DFT results

* RuCoAl2 intermetallic (Fm-3m, no. 225): DFT-PBE lowest zone-centre optic mode frequency (negative when imaginary) 213.7 cm⁻¹
* Ge2N2O (Cmc2_1, no. 36), +1.5% biaxial strain in the (001) plane, other dimensions held: DFT-PBE E(ε) − E(0) 3.442 meV/atom, half-trace of the in-plane stress tensor (compression negative) 3.000 GPa